First-principles data

At the HSE06 on r²SCAN geometries level, a Zn atom (neighbours O at 1.87, 1.91 and 1.93 Å; nearest metal Ga at 3.16 Å; 2.49 Å from the defect) at interstitial H (charge 0; as H on metal; nearest metals Zn at 1.7 Å, In at 2.2 Å, Zn at 2.5 Å, Ga at 2.8 Å and In at 3.1 Å) in low-density amorphous InGaZnO4 (5.24 g/cm³) (remark: a learned potential made the glass; the structure isn't a minimum in HSE06; this form is never the stable one in HSE06) shows a s contribution to the local spin moment in the PAW sphere of -0.002 electrons, a p spin population ρp inside the atom's PAW sphere of -0.002 electrons and a d-orbital spin population in the atom's PAW sphere of 0.002 electrons.